Calculated properties

PBEsol run on Ti₂GeO (space group R3m) finished: E_form = -1.5 eV per atom